Crystal & Symmetry & Case & Functional & Remark & Result \\
\hline
Al$_{3}$InP$_{4}$ & P$\bar{4}$3m & $\mathrm{Ge_{In}}$, an ordered alloy & DD-RSH-CAM & this method missed its lab check & E(+/0) - E$_{VBM}$ 2.25 eV; E$_{CBM}$ - E(+/0) 0.29 eV \\
ZnMgSe$_{2}$ & P$\bar{4}$m2 & $\mathrm{B_{Se}}$, an ordered alloy & HSE & a charge may not be stable; the host's gap may be too narrow & E(-/2-) - E$_{VBM}$ 2.80 eV; E$_{CBM}$ - E(-/2-) 0.14 eV \\
Al on Ge's site in free-standing monolayer GeSe (puckered) & - & - & dielectric-dependent range-separated hybrid r²SCAN & such values missed their lab check & E(+/0) - E$_{VBM}$ 0.93 eV; E$_{CBM}$ - E(+/0) 1.73 eV; charge-state transition energy E(+1/0) on the absolute vacuum scale -4.58 eV; E(0/-) - E$_{VBM}$ 1.59 eV; E$_{CBM}$ - E(0/-) 1.06 eV; charge-state transition energy E(0/-1) on the absolute vacuum scale -3.92 eV \\
zincblende boron phosphide & F$\bar{4}$3m & $\mathrm{Sc_{B}}$ & HSE & less sure for a partly filled d or f shell; a charge may not be stable & E(+/0) - E$_{VBM}$ 0.47 eV; E$_{CBM}$ - E(+/0) 1.49 eV \\